DFT results

NiZnGa (P42/mmc) was studied in LAK, where its N(E) within ~0.4 eV of EF equals 0.364 states/eV per atom.
Within SG4, Al3Se4 (C2/m, monoclinic) is found to have a N(E) within ~0.4 eV of EF of 0.191 states/eV per atom.
Neutral antisite Ag on the Na sublattice (Ag_Na) (site 2 of 2) in PbAgNa2Cl6 (R3, rhombohedral) (30-atom supercell) was studied in PBEsol, where its N(E) within ~0.4 eV of EF equals 0.362 states/eV per atom.
ordered In0.25Ga0.75Se (Pm-3m, cubic) was studied in HISS, where its N(E) within ~0.4 eV of EF equals 0.321 states/eV per atom and its highest zone-center phonon frequency of the computed cell equals 169.4 cm⁻¹.
ZnTiIn2N (P4/mmm, tetragonal) was studied in PBEsol, where its N(E) within ~0.4 eV of EF equals 0.711 states/eV per atom.
Sn3GaCo2 (Fmm2, orthorhombic) was studied in r2SCAN, where its N(E) within ~0.4 eV of EF equals 0.625 states/eV per atom.
Within r2SCAN, CrAl8 (I4/mmm) is found to have a N(E) within ~0.4 eV of EF of 0.438 states/eV per atom, a near-EF spin polarization of 7.22 % and a maximum local spin moment of 3.177 Bohr magnetons.
Within PBEsol, a neutral vacant O site (Va_O) in ZrLa3O (Pm-3m, cubic) (40-atom supercell) is found to have a N(E) within ~0.4 eV of EF of 1.102 states/eV per atom.
Within LDA, RhSb3S8 (R-3m, rhombohedral) is found to have a N(E) within ~0.4 eV of EF of 0.424 states/eV per atom.
Within r2SCAN, a Cu dopant on an Ag site (Cu_Ag) in Ag2MgBa3 (P4/mmm, tetragonal) (sublattice concentration 1/8) is found to have a N(E) within ~0.4 eV of EF of 0.865 states/eV per atom.
Within HSE06, BaPtSi3 (I4mm) is found to have a N(E) within ~0.4 eV of EF of 0.282 states/eV per atom.
Within HSE06, a Bi dopant on a Sn site (Bi_Sn) in SnBa3N (Pm-3m, cubic) (sublattice concentration 1/8) is found to have a N(E) within ~0.4 eV of EF of 0.984 states/eV per atom.
Within HLE17, AlRuCoNb2 (C2/c, monoclinic) is found to have a N(E) within ~0.4 eV of EF of 0.937 states/eV per atom.
Within r2SCAN+SOC, a Si dopant on a Sb site (Si_Sb) (site 3 of 3) in In6AsSb5 (P-1, triclinic) (sublattice concentration 1/10) is found to have a N(E) within ~0.4 eV of EF of 0.512 states/eV per atom.
A neutral N interstitial (N_i) in Nb2Ta4HfC7 (C2/m, monoclinic) (28-atom supercell) was studied in PBEsol, where its N(E) within ~0.4 eV of EF equals 0.292 states/eV per atom.
AlB2-type WB2 (P6/mmm) was studied in LDA (VWN), where its N(E) within ~0.4 eV of EF equals 0.445 states/eV per atom.
W3TaS2Se6 (P3m1, trigonal) was studied in rev-vdW-DF2, where its N(E) within ~0.4 eV of EF equals 0.216 states/eV per atom.
Rh4TiMg3 (R-3m, rhombohedral) was studied in PBEsol, where its N(E) within ~0.4 eV of EF equals 0.403 states/eV per atom.
Within PBEsol, a Ge dopant on an Al site (Ge_Al) in AlIr3V2 (P4/mmm, tetragonal) (sublattice concentration 1/4) is found to have a N(E) within ~0.4 eV of EF of 0.762 states/eV per atom.
Ag substituting for Ru in hcp Ru (P63/mmc) (2.78% Ag) was studied in r2SCAN, where its N(E) within ~0.4 eV of EF equals 0.773 states/eV per atom.
Within PBEsol, a Hf dopant on a Ti site (Hf_Ti) (7-fold site) in Ti5Se4 (I4/m, tetragonal) (sublattice concentration 1/15) is found to have a N(E) within ~0.4 eV of EF of 0.732 states/eV per atom.
Within HISS, a neutral vacant Bi site (Va_Bi) (site 1 of 2) in Y4GeBi2Te (P2/m, monoclinic) (32-atom supercell) is found to have a N(E) within ~0.4 eV of EF of 0.167 states/eV per atom.
Rh3Co5 (I-4m2) was studied in r2SCAN, where its N(E) within ~0.4 eV of EF equals 0.823 states/eV per atom, its near-EF spin polarization equals -58.30 % and its maximum local spin moment equals 2.180 Bohr magnetons.
Within optPBE-vdW, a Na dopant on a Mo site (Na_Mo) in MoP (P3m1, trigonal) (sublattice concentration 1/18) is found to have a N(E) within ~0.4 eV of EF of 0.418 states/eV per atom.